First-principles data

[DFT (PBEsol)] RbCs₃Se₆ (Cm, No. 8): mean separation ⟨d⟩ between rubidium and its 7 closest neighbors = 3.560 angstrom, mean separation ⟨d⟩ between cesium and its 7 closest neighbors = 3.610 angstrom